Calculated properties

NbMn [Cmmm], on the lattice of WMn by DFT (PBEsol) -> D(E) averaged from about 0.2 eV below to about 0.2 eV above E$_F$ 1.152 states/eV per atom, average electron speed at the Fermi level 3.809 10⁵ m/s, degree of spin polarisation around E$_F$ 36.60 %, largest atomic spin magnetic moment 0.569 Bohr magnetons
Mg4 Na1 Sc1 [F-43m, cubic] by SevenNet-0 (machine-learned potential) -> lowest q = 0 optical phonon frequency ν$_{opt}$ (minus sign if imaginary) 92.40 cm⁻¹
MoSe$_8$W$_3$ [Pmm2, #25], [100] axis strained uniaxially by -0.8% by rev-vdW-DF2 -> lattice parameter along the a axis 3.276 angstrom, lattice parameter b 13.09 angstrom, cell length c 5.730 angstrom, density 8.643 g/cm^3, mean distance to the closest neighbouring atom 2.540 angstrom, minimum distance from Mo to its nearest neighbors 2.537 angstrom
O$_{10}$Ta$_3$V [Pm, #6], external pressure of 2 GPa by MACE-MPA-0+D3(BJ) (machine-learned potential) -> V/N 11.9 A^3/atom